{"compound": "Mg-Ag-Au-Sn compound Mg₂AgAu₄Sn", "space_group": "R-3m, No. 166", "method": "DFT (r2SCAN)", "mean Bader basin volume (Mg) [Å³]": 5.8, "mean Bader basin volume (Ag) [Å³]": 16.9, "mean Bader basin volume (Au) [Å³]": 24.7, "mean Bader basin volume (Sn) [Å³]": 19.0}
{"compound": "La₄GePSe₂", "space_group": "P2/m, No. 10", "method": "r²SCAN+rVV10", "mean Bader basin volume (La) [Å³]": 23.3, "mean Bader basin volume (Ge) [Å³]": 35.5, "mean Bader basin volume (P) [Å³]": 33.1, "mean Bader basin volume (Se) [Å³]": 34.3}
{"compound": "Dy-Fe-Ga compound DyFe₆Ga₆", "space_group": "Immm, No. 71", "method": "DFT (r2SCAN)", "mean Bader basin volume (Dy) [Å³]": 15.4, "mean Bader basin volume (Fe) [Å³]": 12.7, "mean Bader basin volume (Ga) [Å³]": 15.4}
{"compound": "CoVO₄ (cobalt vanadium oxide)", "space_group": "C2/m, No. 12", "method": "r²SCAN+U", "mean Bader basin volume (Co) [Å³]": 7.1, "mean Bader basin volume (V) [Å³]": 6.7, "mean Bader basin volume (O) [Å³]": 12.3}
{"compound": "ordered ZrPtCuIn₀.₅Al₀.₅", "space_group": "P-4m2, No. 115", "method": "DFT (r2SCAN)", "mean Bader basin volume (Zr) [Å³]": 13.2, "mean Bader basin volume (Pt) [Å³]": 25.1, "mean Bader basin volume (Cu) [Å³]": 15.1, "mean Bader basin volume (In) [Å³]": 17.6, "mean Bader basin volume (Al) [Å³]": 8.3}
{"compound": "Na-Hg-Tl compound Na₄HgTl₃", "space_group": "P-4m2, No. 115", "method": "DFT (r2SCAN)", "mean Bader basin volume (Na) [Å³]": 10.8, "mean Bader basin volume (Hg) [Å³]": 39.2, "mean Bader basin volume (Tl) [Å³]": 40.5}
{"compound": "Ba₂AgZn₃Ge₄ (barium silver zinc germanide)", "space_group": "P-4m2, No. 115", "method": "DFT (r2SCAN)", "mean Bader basin volume (Ba) [Å³]": 25.6, "mean Bader basin volume (Ag) [Å³]": 21.3, "mean Bader basin volume (Zn) [Å³]": 17.1, "mean Bader basin volume (Ge) [Å³]": 24.0}
{"compound": "NaSeO₂Cl", "space_group": "P2₁/m, No. 11", "method": "DFT (r2SCAN)", "mean Bader basin volume (Na) [Å³]": 8.8, "mean Bader basin volume (Se) [Å³]": 13.7, "mean Bader basin volume (Cl) [Å³]": 33.0, "mean Bader basin volume (O) [Å³]": 14.7}
{"compound": "Tm-Pd-Ga compound TmPdGa", "space_group": "Pnma, No. 62", "method": "DFT (r2SCAN)", "mean Bader basin volume (Tm) [Å³]": 15.6, "mean Bader basin volume (Pd) [Å³]": 23.3, "mean Bader basin volume (Ga) [Å³]": 17.7}
{"compound": "Sc₉In₃O₂ (scandium indium oxide)", "space_group": "P-3m1, No. 164", "method": "DFT (r2SCAN)", "mean Bader basin volume (Sc) [Å³]": 13.8, "mean Bader basin volume (In) [Å³]": 38.6, "mean Bader basin volume (O) [Å³]": 12.6}
{"compound": "GeS", "space_group": "Fddd, No. 70", "method": "DFT (r2SCAN)", "mean Bader basin volume (Ge) [Å³]": 18.6, "mean Bader basin volume (S) [Å³]": 24.4}
{"compound": "Sr₂AgUS₅ (strontium silver uranium sulfide)", "space_group": "Cmc2₁, No. 36", "method": "r²SCAN+rVV10", "mean Bader basin volume (Ag) [Å³]": 20.2, "mean Bader basin volume (Sr) [Å³]": 19.1, "mean Bader basin volume (U) [Å³]": 18.5, "mean Bader basin volume (S) [Å³]": 28.2}
{"compound": "CaCuScS3", "space_group": "P21/m", "method": "DFT (r2SCAN)", "mean Bader basin volume (Ca) [Å³]": 13.5, "mean Bader basin volume (Cu) [Å³]": 12.1, "mean Bader basin volume (Sc) [Å³]": 10.0, "mean Bader basin volume (S) [Å³]": 27.1}
{"compound": "Nb₃Ni₃C (niobium nickel carbide)", "space_group": "Fd-3m, No. 227", "method": "DFT (r2SCAN)", "mean Bader basin volume (Nb) [Å³]": 13.4, "mean Bader basin volume (Ni) [Å³]": 13.1, "mean Bader basin volume (C) [Å³]": 10.8}
{"compound": "ZrGaGe", "space_group": "Cmcm", "method": "DFT (r2SCAN)", "mean Bader basin volume (Zr) [Å³]": 14.8, "mean Bader basin volume (Ga) [Å³]": 18.8, "mean Bader basin volume (Ge) [Å³]": 20.9}
{"compound": "Pd-Cu-Au compound Pd₃CuAu", "space_group": "C2/c, No. 15", "method": "DFT (r2SCAN)", "mean Bader basin volume (Pd) [Å³]": 15.2, "mean Bader basin volume (Cu) [Å³]": 11.3, "mean Bader basin volume (Au) [Å³]": 17.3}
{"compound": "ZrTiZnAl", "space_group": "P4mm", "method": "DFT (r2SCAN)", "mean Bader basin volume (Zr) [Å³]": 16.7, "mean Bader basin volume (Ti) [Å³]": 13.0, "mean Bader basin volume (Zn) [Å³]": 19.3, "mean Bader basin volume (Al) [Å³]": 20.2}
{"compound": "CsLiMnS₂ (cesium lithium manganese sulfide)", "space_group": "I-4m2, No. 119", "method": "DFT (r2SCAN)", "mean Bader basin volume (Cs) [Å³]": 36.0, "mean Bader basin volume (Li) [Å³]": 3.3, "mean Bader basin volume (Mn) [Å³]": 14.0, "mean Bader basin volume (S) [Å³]": 33.4}
{"compound": "BaAl₂Br₈ (barium aluminum bromide)", "space_group": "P2/c, No. 13", "method": "r²SCAN+rVV10", "mean Bader basin volume (Ba) [Å³]": 27.5, "mean Bader basin volume (Al) [Å³]": 5.3, "mean Bader basin volume (Br) [Å³]": 41.4}
{"compound": "La(SeO₄)Cl", "space_group": "C2/m, No. 12", "method": "DFT (r2SCAN)", "mean Bader basin volume (La) [Å³]": 18.7, "mean Bader basin volume (Se) [Å³]": 8.2, "mean Bader basin volume (Cl) [Å³]": 31.4, "mean Bader basin volume (O) [Å³]": 16.6}
{"compound": "BaRh₂BiSb (barium rhodium bismuth antimonide)", "space_group": "P2₁/m, No. 11", "method": "DFT (r2SCAN)", "mean Bader basin volume (Ba) [Å³]": 25.3, "mean Bader basin volume (Rh) [Å³]": 22.4, "mean Bader basin volume (Bi) [Å³]": 25.9, "mean Bader basin volume (Sb) [Å³]": 24.5}
{"compound": "ordered Ba₀.₅Sr₂.₅As₂", "space_group": "C2/m, No. 12", "method": "r²SCAN+rVV10", "mean Bader basin volume (Ba) [Å³]": 29.1, "mean Bader basin volume (Sr) [Å³]": 22.2, "mean Bader basin volume (As) [Å³]": 48.2}
{"compound": "CaLa2Ir", "space_group": "R-3m", "method": "DFT (r2SCAN)", "mean Bader basin volume (Ca) [Å³]": 51.3, "mean Bader basin volume (La) [Å³]": 33.7, "mean Bader basin volume (Ir) [Å³]": 33.7}
{"compound": "Fr3La(PO4)2", "space_group": "P-3m1", "method": "DFT (r2SCAN)", "mean Bader basin volume (Fr) [Å³]": 37.1, "mean Bader basin volume (La) [Å³]": 19.1, "mean Bader basin volume (P) [Å³]": 2.8, "mean Bader basin volume (O) [Å³]": 17.2}
{"compound": "C₃H₁₀NI", "space_group": "P2₁/m, No. 11", "method": "r²SCAN+rVV10", "mean Bader basin volume (C) [Å³]": 9.4, "mean Bader basin volume (H) [Å³]": 5.9, "mean Bader basin volume (N) [Å³]": 9.0, "mean Bader basin volume (I) [Å³]": 54.0}
{"compound": "Ba₂Cr₃As₂O₂", "space_group": "I4/mmm, No. 139", "method": "DFT (r2SCAN)", "mean Bader basin volume (Ba) [Å³]": 23.8, "mean Bader basin volume (Cr) [Å³]": 13.5, "mean Bader basin volume (As) [Å³]": 29.1, "mean Bader basin volume (O) [Å³]": 13.1}
{"compound": "Fr₂MoOF₅", "space_group": "I4mm, No. 107", "method": "r²SCAN+U", "mean Bader basin volume (Fr) [Å³]": 40.3, "mean Bader basin volume (Mo) [Å³]": 9.3, "mean Bader basin volume (O) [Å³]": 17.9, "mean Bader basin volume (F) [Å³]": 16.6}
{"compound": "InTa₄S₈ (indium tantalum sulfide)", "space_group": "P6₃/mmc, No. 194", "method": "DFT (r2SCAN)", "mean Bader basin volume (In) [Å³]": 32.3, "mean Bader basin volume (Ta) [Å³]": 12.8, "mean Bader basin volume (S) [Å³]": 25.2}
{"compound": "NdPS4", "space_group": "I41/acd", "method": "DFT (r2SCAN)", "mean Bader basin volume (Nd) [Å³]": 19.3, "mean Bader basin volume (P) [Å³]": 10.0, "mean Bader basin volume (S) [Å³]": 29.1}
{"compound": "AuScS₂ (gold scandium sulfide)", "space_group": "C2/c, No. 15", "method": "DFT (r2SCAN)", "mean Bader basin volume (Au) [Å³]": 26.4, "mean Bader basin volume (Sc) [Å³]": 10.1, "mean Bader basin volume (S) [Å³]": 25.3}
{"compound": "Rh-Pd-Zn compound RhPdZn₆", "space_group": "Fmmm, No. 69", "method": "DFT (r2SCAN)", "mean Bader basin volume (Rh) [Å³]": 17.2, "mean Bader basin volume (Pd) [Å³]": 16.9, "mean Bader basin volume (Zn) [Å³]": 12.8}
{"compound": "Mg-Ga compound Mg₄Ga₅", "space_group": "C2/m, No. 12", "method": "DFT (r2SCAN)", "mean Bader basin volume (Mg) [Å³]": 7.3, "mean Bader basin volume (Ga) [Å³]": 28.5}